Simulation summary

At the r²SCAN level, AgCuF₃ (P1̄) shows an Ag RMS displacement per axis at 0 K of 0.050 angstrom, a Cu RMS displacement per axis at 0 K of 0.043 angstrom and a F RMS displacement per axis at 0 K of 0.071 angstrom. According to r²SCAN, Ba2RhNbO6 (Fm-3m) has a Ba RMS displacement per axis at 0 K of 0.034 angstrom, a Rh RMS displacement per axis at 0 K of 0.028 angstrom, a Nb RMS displacement per axis at 0 K of 0.030 angstrom and an O RMS displacement per axis at 0 K of 0.056 angstrom. At the r²SCAN level, Ba2ErCu3O6 (P4/mmm) shows a Ba RMS displacement per axis at 0 K of 0.037 angstrom, an Er RMS displacement per axis at 0 K of 0.031 angstrom, a Cu RMS displacement per axis at 0 K of 0.042 angstrom and an O RMS displacement per axis at 0 K of 0.060 angstrom. At the r2SCAN+rVV10 level, Cs₃BiO₃ (P2₁3) shows a Cs RMS displacement per axis at 0 K of 0.047 angstrom, a Bi RMS displacement per axis at 0 K of 0.038 angstrom and an O RMS displacement per axis at 0 K of 0.074 angstrom. At the r²SCAN level, Sr-hardystonite (Sr₂ZnSi₂O₇) shows a Sr RMS displacement per axis at 0 K of 0.041 angstrom, a Zn RMS displacement per axis at 0 K of 0.042 angstrom, a Si RMS displacement per axis at 0 K of 0.042 angstrom and an O RMS displacement per axis at 0 K of 0.059 angstrom. At the r²SCAN level, Sc3Ni4Si4 (Immm) shows a Sc RMS displacement per axis at 0 K of 0.044 angstrom, a Ni RMS displacement per axis at 0 K of 0.041 angstrom and a Si RMS displacement per axis at 0 K of 0.046 angstrom. At the r²SCAN level, ScPtP (Pnma) shows a Sc RMS displacement per axis at 0 K of 0.043 angstrom, a Pt RMS displacement per axis at 0 K of 0.034 angstrom and a P RMS displacement per axis at 0 K of 0.046 angstrom. At the r²SCAN level, BaSeO₃ (P2₁/m) shows a Ba RMS displacement per axis at 0 K of 0.039 angstrom, a Se RMS displacement per axis at 0 K of 0.041 angstrom and an O RMS displacement per axis at 0 K of 0.067 angstrom. At the r2SCAN+U level, Ti4O7 (P1) shows a Ti RMS displacement per axis at 0 K of 0.040 angstrom and an O RMS displacement per axis at 0 K of 0.054 angstrom. According to r²SCAN, BaLaZrN₃ (P2₁/m) has a Ba RMS displacement per axis at 0 K of 0.037 angstrom, a La RMS displacement per axis at 0 K of 0.033 angstrom, a Zr RMS displacement per axis at 0 K of 0.034 angstrom and a N RMS displacement per axis at 0 K of 0.063 angstrom. At the r2SCAN+rVV10 level, HfSeS (P2₁/m) shows a Hf RMS displacement per axis at 0 K of 0.034 angstrom, a Se RMS displacement per axis at 0 K of 0.040 angstrom and a S RMS displacement per axis at 0 K of 0.048 angstrom. At the r2SCAN+rVV10 level, orthorhombic Bi2Se3 (Pnma) shows a Bi RMS displacement per axis at 0 K of 0.039 angstrom and a Se RMS displacement per axis at 0 K of 0.045 angstrom.